At the level of a mean-field microkinetic model on optB88-vdW//rev-vdW-DF2 (worse than guessing on published processes), thermal ALD of HfSi on Si-terminated HfSi(210) (axes b < c < a) from HfCl4, then SiCl4, then H2 (doses: 10 Pa for 2 s then 100 Pa for 10 s then 100 Pa for 10 s, with 5 s purges) (remark: this model missed its lab check; some by-products' volatility is assumed; no growth of HfSi; that may be false, as this functional puts deposition too far uphill; not yet steady) shows a net Hf deposition per ALD cycle at 200 °C of 0.00 atoms/nm² and a net Si deposition per ALD cycle at 200 °C of 0.038 atoms/nm².
At the RPBE//rev-vdW-DF2 level, an adlayer of OH on Al/Cu-terminated η2-CuAl(001) (axes b < c < a) (1.23 nm² cell) (remark: not checked against measurements; the surface itself rearranges; at best metastable in rev-vdW-DF2; may be far too high, as forms that rebuild the surface were set aside) shows an E_f per adsorbate at 13.0 nm⁻² (average, referenced to H2O(g) and H2(g)) of -0.76 eV.
According to DD-r2SCAN, O on C's site next to a vacancy of C in 4H-SiC (P63mc) (on the hexagonal site of C and the quasi-cubic site of C, net spin 1 μB at charge +1 and 0 μB at charge 0) has an E(+/0) - E_VBM of 1.85 eV and an E_CBM - E(+/0) of 1.65 eV.
At the RPBE//rev-vdW-DF2 level, the bond scission of adsorbed SiCl4 that gives SiCl3* and Cl* on nickel (111) shows a saddle-point energy with respect to the gaseous reactant of 1.23 eV.